Computed values

1. La2Co2O3S2 [I4/mmm]: DFT (r2SCAN) (remark: not the ground state) average volume per atom 15.8 Å³/atom
2. TaW [P21/m]: MACE-MPA-0 (machine-learned potential) average volume per atom 17.1 Å³/atom
3. orthorhombic Cu2PbS2Se [Imm2, orthorhombic]: hybrid DFT (HSE06) average volume per atom 22.2 Å³/atom
4. LaYPt2 [Amm2], -0.8% biaxial strain in the (001) plane: hybrid DFT (HSE06) average volume per atom 23.5 Å³/atom
5. tetragonal Al3PAs2 [I-4m2, tetragonal], +1.6% biaxial strain in the (110) plane: hybrid DFT (HSE06) average volume per atom 22.4 Å³/atom
6. ZrTiPd2Si2 [P-4m2]: Hartree-Fock average volume per atom 18.3 Å³/atom
7. tetragonal Sc3RhNi2 [P4/mmm, tetragonal]: hybrid DFT (HSE06) average volume per atom 16.0 Å³/atom
8. orthorhombic La2In3AgS8 [Imm2, orthorhombic]: DFT (PBEsol) average volume per atom 25.1 Å³/atom
9. Pt5In [P-62m]: DFT (PBEsol) average volume per atom 15.7 Å³/atom
10. tetragonal Ag2CuAsSe4 [I-4, tetragonal]: DFT (PBEsol) average volume per atom 23.6 Å³/atom
11. orthorhombic VRu3 [Pmm2, orthorhombic]: DFT (PBEsol) average volume per atom 13.2 Å³/atom
12. orthorhombic CsKZnSiTe4 [I222, orthorhombic]: DFT (LDA) average volume per atom 32.0 Å³/atom